Task: estimate the HSE06 ΔSCF on r2SCAN+rVV10 geometries result for a surface Si atom (bonded to 3 Ge, and to Ru of the adsorbate; 0.4 Å below the adsorbate-free surface's top heavy atom) beside intact adsorbed RuCp2 on adsorbate-free (100) surface of Si₀.₅Ge₀.₅ with p(2×2)-ordered tilted dimers (coverage 0.82 per nm²) (remark: its lab check passed, but had no case like this; one random arrangement of the alloy; partly dissociated, with a bond stretched by over 18%).
Answer: Si 2p3/2 binding energy (referenced to the vacuum level of the adsorbate-free surface, calibrated to one measured line) 104.17 eV and Si 2p3/2 BE shift from the substrate signal -0.06 eV

Task: estimate the PBEsol ΔSCF on r2SCAN+rVV10 geometries result for a surface Si atom (bonded to H and Si, and to 2 O of the adsorbate; 0.8 Å below the adsorbate-free surface's top heavy atom) beside reacted RuO4 (split into ORu (on Si) and 3 × O (on Si)) on Si(100)-(2×1), with one NH2 and one H on each dimer, and every NH2 on the same side of the row (coverage 0.85 per nm²) (remark: its lab check passed, but had no case like this; other products may be lower).
Answer: Si 2p3/2 binding energy (referenced to the vacuum level of the adsorbate-free surface, calibrated to one measured line) 104.90 eV and Si 2p3/2 BE shift from the substrate signal 1.51 eV

Task: estimate the HSE06 ΔSCF on r2SCAN+rVV10 geometries result for a Si atom (in C2H7Si; bonded to H and 2 C, and to N of the surface) of reacted SiHMe3 (split into C2H7Si (on N and Si) and CH3 (on Si)) on bare β-Si3N4(0001) (coverage 0.67 per nm²) (remark: its lab check passed, but had no case like this; the surface is metastable, as it has a lower form; other products may be lower).
Answer: Si 2p3/2 binding energy (referenced to the vacuum level of the adsorbate-free surface, calibrated to one measured line) 107.37 eV and Si 2p3/2 BE shift from the substrate signal 0.56 eV